With r2SCAN+rVV10, we obtain for volume diffusion of tungsten in ruthenium (remark: the same calculation in r2SCAN missed its lab check) an energy of substitutional W relative to the lowest-energy W configuration there of 0.00 eV and an energy of the W_Ru–V_Ru pair relative to the most stable W state there of 3.00 eV.